We ran r2SCAN on Ba2SrMgO (P4/mmm) and found that its density of states N(E) averaged over approximately EF ± 0.4 eV is 0.748 states/eV per atom.

When Ga3PdLa3Ge2 (No. 189) is calculated with r2SCAN, the calculated electronic band gap is 0.00 eV.

When ZnHg3SSeTe2 (Fmm2) is calculated with HSE06, the calculated electronic band gap is 0.42 eV.

We ran r2SCAN on the point defect Mo_Nb (site 5 of 5) in Nb2AsP (No. 5) (1/16 substitution) and found that its a is 10.72 Å, its b lattice parameter is 11.56 Å, its lattice parameter c is 4.802 Å, its average distance from the impurity site to the 6 nearest atoms is 2.548 Å and its ΔV_atom/V_atom is -0.629 %.

When the Al2Ag2Ba (100) surface (No. 139) (4.4 Å thick film) is calculated with LDA (remark: doubtful: it includes the strain energy of another functional's geometry), the surface formation energy is 1.05 J m⁻².

We ran r2SCAN+rVV10 on AlNiRhY2 (No. 44) and found that its density of states N(E) averaged over approximately EF ± 0.2 eV is 0.711 states/eV per atom.

When the point defect N_O in SOD-ZnO (1/12 substitution) is calculated with PBEsol+SOC, the total spin magnetic moment of the cell is 0.997 μ_B, the largest local magnetic moment (spin contribution) is 0.296 μ_B and the highest atom-resolved orbital moment mL in absolute value is 0.001 μ_B.

When the point defect V_Ru^0 (4-fold site) in Ru5Nb3B2 (No. 127) (40 atoms per supercell) is calculated with r2SCAN, the density of states N(E) averaged over approximately EF ± 0.4 eV is 0.286 states/eV per atom.